crystal	case	method	remark	Br 3d5/2 binding energy shift relative to Br bonded to H in gas-phase HBr [eV]	initial-state contribution to the bromine 3d5/2 chemical shift from bromine bonded to hydrogen in HBr vapour [eV]	final-state contribution to the Br 3d5/2 core-level shift relative to Br bonded to H in gas-phase HBr [eV]
AlN(0001) with three NH2 and one NH3 per four outermost Al atoms, one on each	Br atom (no bond to the surface; accepting 3 H bonds from N) of reacted HBr (split into Br (with no bond to the surface) and H (on N)), adsorbed at a surface density of 1.00 × 10¹⁴ per cm²	r2SCAN ΔSCF on r2SCAN+rVV10 geometries	not checked against measurements; the slab has an unscreened polarization field; other products may be lower	-6.20	-4.08	-2.12